Simulation summary

compound, case, theory, remark, result
gaseous ZrCpI3, -, PBE0-D3(BJ), -, total dipole moment 4.08 D; E_HOMO -7.26 eV; theoretical E_LUMO − E_HOMO 4.70 eV; vibrational zero-point energy 228.5 kJ/mol; standard-state entropy at 298 K 485 J/(mol K); harmonic wavenumber of the strongest infrared band 839 1/cm
gaseous [BH2I]2, -, PBE0-D3(BJ), -, total dipole moment 1.23 D; E_HOMO -7.48 eV; theoretical E_LUMO − E_HOMO 5.84 eV; vibrational zero-point energy 124.3 kJ/mol; standard-state entropy at 298 K 336 J/(mol K); harmonic wavenumber of the strongest infrared band 1623 1/cm
gaseous Ir(dmae)3, dmae: 2-dimethylaminoethoxo, PBE0-D3(BJ), -, total dipole moment 7.25 D; E_HOMO -4.50 eV; theoretical E_LUMO − E_HOMO 4.06 eV; vibrational zero-point energy 1155.7 kJ/mol; standard-state entropy at 298 K 594 J/(mol K); harmonic wavenumber of the strongest infrared band 3031 1/cm
gaseous CH2CH2SH, -, ωB97X-D3(BJ), -, magnitude of the dipole moment 1.39 D
gaseous GeH3(OtBu), -, PBE0-D3(BJ), -, total dipole moment 1.14 D; E_HOMO -7.57 eV; theoretical E_LUMO − E_HOMO 7.33 eV; vibrational zero-point energy 391.7 kJ/mol; standard-state entropy at 298 K 387 J/(mol K); harmonic wavenumber of the strongest infrared band 2132 1/cm
isolated system of one neutral carbon atom and one neutral iodine atom, "positive sign corresponds to δ+ on I, lowest electronic state obtained", scalar-relativistic r2SCAN, -, dipole at 1.8 Å internuclear separation 2.68 D; dipole at 2 Å internuclear separation 1.89 D
gaseous SiPhCl2, name: dichloro(phenyl)silicon, ωB97M-V without VV10//ωB97X-D3(BJ), -, permanent electric dipole moment 2.52 D
gaseous La(OMe)2, name: dimethoxolanthanum, ωB97M-V without VV10//ωB97X-D3(BJ), -, permanent electric dipole moment 0.64 D
gaseous BaH, name: barium monohydride, ωB97M-V without VV10//ωB97X-D3(BJ), -, permanent electric dipole moment 3.32 D
an isolated pair of neutral He and Cl atoms, "lowest electronic state found, positive if the Cl end is positive", scalar-relativistic r2SCAN, -, dipole at 0.6 Å internuclear separation 1.16 D; dipole at 0.7 Å internuclear separation 1.20 D; dipole at 0.8 Å internuclear separation 0.67 D; dipole at 0.9 Å internuclear separation -1.47 D; dipole at 1 Å internuclear separation -2.53 D; dipole at 1.1 Å internuclear separation -1.90 D
gaseous CH3C(CH2)CH3, -, PBE0-D3(BJ), -, dipole moment (magnitude) 0.59 D; E_HOMO -7.04 eV; theoretical frontier orbital energy gap 6.89 eV; E_ZPE 283.3 kJ/mol; S_m° (T = 298 K) 290 J/(mol K)
gaseous Bi(NMe2), name: (dimethylamido)bismuth, ωB97M-V without VV10//ωB97X-D3(BJ), a ground state's spin is unsure, permanent electric dipole moment 0.35 D